We ran r2SCAN+rVV10 on PdIrSe₄ in P2/m and found that its permittivity at 633 nm (ε1) is -0.84 and its permittivity at 633 nm (ε2) is 23.
We ran r2SCAN+rVV10 on Ba₂MgUTe₅ in Cmc2₁ and found that its energy of formation is -1.51 eV per atom.
When PdAu2Bi2 in C2/m is calculated with DFT (r2SCAN), the reflectance (450 nm) is 61 %, the reflectance (550 nm) is 66 %, the reflectance (633 nm) is 68 % and the reflectance (650 nm) is 69 %.
When V2As in Cmce is calculated with DFT (r2SCAN), the states at the Fermi level is 0.46 per eV per atom.
When Mn2PtSe6 in C2/m is calculated with r2SCAN+rVV10, the mean Bader charge (Mn) is 1.16 e, the mean Bader charge (Pt) is 0.19 e and the mean Bader charge (Se) is -0.42 e.
When SrZrN₂ in R-3m is calculated with DFT (r2SCAN), the mean Bader basin volume (Sr) is 16.1 Å³, the mean Bader basin volume (Zr) is 11.3 Å³ and the mean Bader basin volume (N) is 15.5 Å³.
We ran r2SCAN+rVV10 on C₁₄H₁₀CuN₆O₄ in Cc and found that its magnetisation is 0.031 T.
We ran r2SCAN+U on FeSiF6 in P-1 and found that its mean spins with what they induce (Fe) is 4 μB.
We ran r2SCAN+U on vanadium(IV) sulfate in P1 and found that its energy of formation is -1.66 eV per atom.
We ran DFT (r2SCAN) on FeNi₃Pt₄ in I4/mmm and found that its mean interband ε2 from 800 to 2500 nm is 48.
We ran DFT (r2SCAN) on Eu(SCN)2 in C2/c and found that its net moment is 1.00 μB per atom.
When La13In2 in P-1 is calculated with DFT (r2SCAN), the net moment is 0.00 μB per atom.
We ran r2SCAN+rVV10 on C32H26N2 in P-1 and found that its field gradient Vzz (N) is -10.0 ×10²¹ V/m², its field gradient's asymmetry (N) is 0.16, its quadrupole coupling size (N) is 4.95 MHz and its highest NQR line (N) is 3.92 MHz.
When Na₅Li₄Ti₅O₁₄ in P1 is calculated with r2SCAN+U, the energy above hull is 18 meV/atom and the density is 3.55 g/cm³.
When Ag3CuSe2 in Ibam is calculated with DFT (r2SCAN), the energy above hull is 44 meV/atom, the cohesive energy is 3.02 eV/atom and the density is 7.41 g/cm³. In the lab, Ag1.5Cu0.5Se (alloy, fcc, Fm-3m) shows a density of 7.9 g/cm³ (573 K, X-ray diffraction).
When SrPd₄Sn₄ in I4/m is calculated with DFT (r2SCAN), the interband ε2 (0.5 eV) is 20, the interband ε2 (0.75 eV) is 15, the interband ε2 (1 eV) is 17, the interband ε2 (1.25 eV) is 23, the interband ε2 (1.5 eV) is 26 and the interband ε2 (2 eV) is 32.
When La₂Pt₄Ga₃Al in P-4m2 is calculated with DFT (r2SCAN), the volume is 19.5 Å³ per atom.
We ran DFT (r2SCAN) on TiPd₁₂Au₃ in P4/mmm and found that its net moment is 0.05 μB per atom.
We ran r2SCAN+rVV10 on CsPuSeS in R3m and found that its energy above hull is 25 meV/atom, its cohesive energy is 4.43 eV/atom, its density is 6.34 g/cm³ and its formation energy with spin-orbit coupling is -1.849 eV/atom.
When SrMg₁₄VO₁₆ in Pmmm is calculated with r2SCAN+U shifted to the HSE06 gap, the refractive index at 589 nm (along a) is 1.79, the refractive index at 589 nm (along b) is 1.77 and the refractive index at 589 nm (along c) is 1.79.
When BaCuP₂O₇ in P-1 is calculated with r2SCAN shifted to the HSE06 gap, the refractive index at 589 nm (along b) is 1.64, the refractive index at 589 nm (nearly perpendicular to the ab plane) is 1.69 and the refractive index at 589 nm (perpendicular to the bc plane) is 1.75.
When V₄Mn₂Zn₃C₃ in C2/c is calculated with DFT (r2SCAN), the nearest neighbours (V–C) is 1.98 Å, the nearest neighbours (Mn–C) is 2.02 Å and the nearest neighbours (Mn–Zn) is 2.67 Å.
We ran DFT (r2SCAN) on La2Ni4CuB4 in C2/m (remark: metallic, and in good metals electrons carry most of the heat) and found that its electronic thermal conductivity by Wiedemann Franz at 300 K is 8.5 W/(m K), its bulk over shear modulus is 2.08, its longitudinal sound speed is 5.60 km/s, its transverse sound speed is 3.03 km/s, its mean sound speed is 3.38 km/s, its Debye temperature is 430 K and its minimum lattice thermal conductivity is 1.2 W/(m K).
We ran DFT (r2SCAN) on Zr2IrAu in Amm2 and found that its states at the Fermi level is 0.58 per eV per atom.
When CaRh₂Ga₅ in Immm is calculated with DFT (r2SCAN), the nearest neighbours (Rh–Ga) is 2.40 Å and the nearest neighbours (Ca–Ga) is 3.24 Å.
When Ti₂NbMo₂ in R-3m is calculated with DFT (r2SCAN), the width of hyperbolic range is 0.00 eV and the mean interband ε2 from 800 to 2500 nm is 60.
We ran DFT (r2SCAN) on Ag₃MnCr₈S₁₆ in R3m and found that its states at the Fermi level is 0.34 per eV per atom.
We ran r2SCAN+rVV10 on Ca₃Y₄Te₈ in C2/m and found that its electrons per atom (filled shells, Y 4d) is 2.0, its electrons per atom (filled shells, Te 5s) is 1.7, its band centre from the Fermi level (filled shells, Te 5s) is -12.19 eV, its electrons per atom (filled shells, Te 5p) is 4.9 and its band centre from the Fermi level (filled shells, Te 5p) is -3.79 eV.
When La₃Ag₂In in P4/mmm is calculated with DFT (r2SCAN) (remark: metallic, and in good metals electrons carry most of the heat), the bulk over shear modulus is 2.94, the longitudinal sound speed is 3.27 km/s, the transverse sound speed is 1.58 km/s, the mean sound speed is 1.78 km/s, the Debye temperature is 173 K and the minimum lattice thermal conductivity is 0.38 W/(m K).
We ran r2SCAN+rVV10 on Na2CuNbS4 in P-42m and found that its electron mass (in the ab plane) is 2.6 m_e and its electron mass (along c) is 1.3 m_e.
When BaRhAsF in P4/nmm is calculated with DFT (r2SCAN), the field gradient Vzz (As) is -3.53 ×10²¹ V/m², the field gradient's asymmetry (As) is 0.00, the quadrupole coupling size (As) is 26.5 MHz, the highest NQR line (As) is 13.3 MHz, the field gradient Vzz (F) is 1.34 ×10²¹ V/m² and the field gradient's asymmetry (F) is 0.00.
We ran DFT (r2SCAN) on Sr6Au5Sb in Immm and found that its mean Bader basin volume (Sr) is 19.8 Å³, its mean Bader basin volume (Au) is 36.5 Å³ and its mean Bader basin volume (Sb) is 43.5 Å³.